Computed values

NiAs-type titanium monoselenide [No. 194], Bi-for-Ti substitution, substituted fraction x = 1/18
functional: LDA
remark: doubtful: it includes the strain energy of another functional's geometry
energy of substitution: 5.25 eV

BaIn2Te4 [I422], (100) surface, 8.5 Å film
functional: PET-MAD-S 1.6 (machine-learned potential)
surface formation energy: 0.19 J/m^2

Cs2HgF5 [P4/mmm], Zn substituting for Hg, 1 in 4
functional: r2SCAN
electronic density of states near the Fermi level (within about 0.4 eV): 0.445 states/eV per atom

La6MoO12 [R-3], S substituting for O (next to 1 Mo), 4.17% S
functional: r2SCAN
calculated largest spacing between adjacent energy levels near the Fermi level: 2.379 eV
calculated HOMO-LUMO gap: 2.379 eV

orthorhombic CaZr2TeO8 [No. 65]
functional: PBEsol
calculated largest spacing between adjacent energy levels near the Fermi level: 2.116 eV
calculated HOMO-LUMO gap: 2.116 eV

orthorhombic CsNa2F3 [No. 71], (0 1 0) face, film thickness 9.1 Å
functional: HSE06
VBM depth below vacuum: 7.50 eV

Ca2ZrPt3Ge4 [P-4m2], As substituting for Ge (site 2 of 3), 12.5% As
functional: PBEsol
electronic density of states near the Fermi level (within about 0.4 eV): 0.436 states/eV per atom

tetragonal Cu2Sn [No. 129], Cd-for-Sn substitution, substituted fraction x = 1/8
functional: HSE06
electronic density of states near the Fermi level (within about 0.4 eV): 0.267 states/eV per atom

Ti2Pd2AlSb [I-42d], (110) surface, 6.4 Å film
functional: PBEsol
WF: 4.19 eV

Ba2CuO3 [Immm], Sn substituting for Cu, 1 in 5
functional: HSE06
electronic density of states near the Fermi level (within about 0.4 eV): 0.041 states/eV per atom

triclinic W3AgRh8 [No. 1], distant dopant pair
functional: r2SCAN
remark: doubtful: the average over energy may be far from the value at the Fermi level itself, and can even change the other way
electronic density of states near the Fermi level (within about 0.4 eV): 0.667 states/eV per atom

monoclinic Sn2SeSO10 [No. 5]
functional: PBEsol
enthalpy of formation: -1.26 eV atom⁻¹